First-principles data

Formula  Space group  System  Method  Remark  Result  expt.
HZO  Pc, No. 7  -  PBEsol  without LO-TO splitting  highest phonon wavenumber at q = 0 (without LO–TO splitting) 719 1/cm  -
AgInSn  Cm, No. 8  -  LDA  -  atomic volume 23.3 A^3/atom  -
ZrTiO4  I-4m2  -1% biaxial strain in the (001) plane  PBEsol  -  strain perpendicular to the (001) plane 1.407 %  -
TlPbI<sub>2</sub>Br  P4/mmm, No. 123  -  AM05  -  calculated direct gap E<sub>g</sub>,dir 1.140 eV  -
B2 LuAu  -  -  vdW-DF-cx  -  bulk modulus B 123 GPa  -
hexagonal BaVS3  P63/mmc  -  PBE  -  heat of formation -1.40 eV/atom  -
indium phosphide  -  (001) biaxial strain, ε = -2%  GW (G₀W₀@PBE)  -  calculated energy gap 0.94 eV  unstrained InP (zinc-blende, F-43m): band gap 1.29 eV
Ba<sub>3</sub>In<sub>2</sub>O<sub>3</sub>Se<sub>3</sub>  Imm2, No. 44  -  r2SCAN  -  hole eff. mass (directional harmonic avg.) 0.648 m_e  -